silanol-terminated α-quartz SiO2(0001) slab (geminal SiOH: 9.7 nm⁻²), C atom (in a molecule with no bond to the surface; bonded to H, O and 2 C) of intact adsorbed iPrOH, coverage 0.70 per nm²
functional: HSE06 ΔSCF on r²SCAN+rVV10 geometries
remark: not checked against measurements
C 1s CLS vs. gaseous iPrOH (C bonded to H, O and 2 C): -0.20 eV

F-terminated amorphous HfO2 (6.7 F nm⁻²), C atom (bonded to 3 H and C; one of 2 alike) of intact adsorbed acetylacetone (enol), coverage 0.84 per nm²
functional: PBEsol ΔSCF on r²SCAN+rVV10 geometries
remark: not checked against measurements; one small patch, and a learned potential made the glass; the surface is metastable, as it has a lower form
core-level C 1s binding-energy shift relative to C bonded to 3 H and C in gaseous Hacac, a mean over 2 such atoms: 0.36 eV

amorphous Si3N4 with 4.3 NH2 and 4.3 NH per nm², C atom (bonded to 2 H and 2 C; one of 2 alike) of intact adsorbed BuNH2, coverage 0.86 per nm²
functional: r²SCAN ΔSCF on r²SCAN+rVV10 geometries
remark: not checked against measurements; one small patch, and a learned potential made the glass; the surface is metastable, as it has a lower form; a bond of the surface opens
core-level C 1s binding-energy shift (relative to C bonded to 2 H and 2 C in gaseous BuNH2, a mean over 2 such atoms): -0.41 eV
initial-state part of the C 1s shift (relative to C bonded to 2 H and 2 C in gaseous BuNH2, a mean over 2 such atoms): 0.45 eV
final-state (screening) part of the C 1s shift (relative to C bonded to 2 H and 2 C in gaseous BuNH2, a mean over 2 such atoms): -0.86 eV